Be on Ga's site next to O on As's site in zinc-blende GaAs (space group F-43m) (charge -1, spin 1/2, about Cs symmetry, nucleus: Ga with 4 As at 2.44 to 2.46 Å, 4.06 Å from the atom with the most spin) was studied in r2SCAN on HSE06 geometries (remark: this charge is never the stable one; the isotropic part lacks core polarization; in a test radical the isotropic part was over 25% off the all-electron value), where its gallium-69 contact hyperfine constant equals 123 MHz and its ⁶⁹Ga anisotropic hyperfine parameter b (A∥ = a + 2b) equals 6.80 MHz.